DFT results

Calculations on B on Si's site next to In on Si's site in diamond cubic Si in Fd-3m (net spin 0 μB at charge 0 and 1 μB at charge -1) with DD-r2SCAN (remark: the spin is unsure; such values missed their lab check) yield a Franck–Condon relaxation energy in charge state 0 after a vertical transition from charge state -1 of 0.07 eV, a HR factor, q = 0, starting at the q = -1 geometry of 4.3, an effective vibrational quantum ħΩ at charge 0 along the generalized coordinate Q between charge states 0 and -1 of 17 meV, a Franck–Condon relaxation energy in charge state -1 after a vertical transition from charge state 0 of 0.12 eV, a HR factor, q = -1, starting at the q = 0 geometry of 5.0 and an effective vibrational quantum ħΩ at charge -1 along the generalized coordinate Q between charge states 0 and -1 of 23 meV. With scalar-relativistic r2SCAN, we obtain for the isolated neutral Na–Cu diatomic system (lowest state found, φ defined by V(r) = (Z_1Z_2e²/4πε_0r)φ(r)) (remark: not checked against measurements) a V(r)/[Z₁Z₂e²/(4πε₀r)] at a separation of 0.45 Å of 0.0837, a V(r)/[Z₁Z₂e²/(4πε₀r)] at a separation of 0.5 Å of 0.0681, a V(r)/[Z₁Z₂e²/(4πε₀r)] at a separation of 0.6 Å of 0.0467, a V(r)/[Z₁Z₂e²/(4πε₀r)] at a separation of 0.7 Å of 0.0331, a V(r)/[Z₁Z₂e²/(4πε₀r)] at a separation of 0.8 Å of 0.0234 and a V(r)/[Z₁Z₂e²/(4πε₀r)] at a separation of 0.9 Å of 0.0159.